Computed values

[r2SCAN+D3(BJ)-ATM] In4SiGe3O14 [R-3m]: mean clamped-ion dielectric constant = 4.172, directionally averaged long-wavelength refractive index = 2.043, Δn (ne − no) = 0.021
[r2SCAN+D3(BJ)-ATM] MgY2SiO6 [I4/m]: mean clamped-ion dielectric constant = 4.006, directionally averaged long-wavelength refractive index = 2.002, Δn (ne − no) = 0.098
[r2SCAN+D3(BJ)-ATM] SrCaMgSe3 [C2/c]: mean clamped-ion dielectric constant = 5.270, directionally averaged long-wavelength refractive index = 2.296
[HLE16] In2CN2O2 [P63/mmc]: mean clamped-ion dielectric constant = 3.954, directionally averaged long-wavelength refractive index = 1.988, Δn (ne − no) = 0.387
[SOGGA] Mg2Sn2P3As [C2] (remark: doubtful): mean clamped-ion dielectric constant = 9.974, directionally averaged long-wavelength refractive index = 3.158
[PBEsol] Na2RaSnSe4 [I-42m]: mean clamped-ion dielectric constant = 5.500, directionally averaged long-wavelength refractive index = 2.345, Δn (ne − no) = 0.028
[PBEsol] CdMg2Te3 [Cc]: mean clamped-ion dielectric constant = 6.430, directionally averaged long-wavelength refractive index = 2.536
[r2SCAN+D4] CaZn3SeTe3 [R3m], at 6 GPa: mean clamped-ion dielectric constant = 6.582, directionally averaged long-wavelength refractive index = 2.566, Δn (ne − no) = -0.130
[LDA] Cs2PdF6 [P-3m1], at 20 GPa: mean clamped-ion dielectric constant = 3.607, directionally averaged long-wavelength refractive index = 1.899, Δn (ne − no) = 0.008
[r2SCAN] BaCdOPo [P63mc], +2.25% (10-10) biaxial strain (remark: doubtful): mean clamped-ion dielectric constant = 6.446, directionally averaged long-wavelength refractive index = 2.539
[PBEsol] InGaN2 [R-3m] (remark: doubtful): mean clamped-ion dielectric constant = 9.541, directionally averaged long-wavelength refractive index = 3.089
[r2SCAN] Rb2Sb2STeSe2 [P1]: mean clamped-ion dielectric constant = 5.607, directionally averaged long-wavelength refractive index = 2.368
[HLE16] CdInGaSiO6 [R3]: mean clamped-ion dielectric constant = 3.640, directionally averaged long-wavelength refractive index = 1.908
[PBEsol] MgCdSi2As4 [I-4], +1.2% uniaxial strain parallel to [110] (remark: doubtful): mean clamped-ion dielectric constant = 11.87, directionally averaged long-wavelength refractive index = 3.445
[SOGGA] Cd4S3Se [Pmm2] (remark: doubtful: the k-mesh, or the interpolation on it, may be too coarse): mean clamped-ion dielectric constant = 6.973
[EV93] CaN6 [Fddd]: mean clamped-ion dielectric constant = 2.987, directionally averaged long-wavelength refractive index = 1.728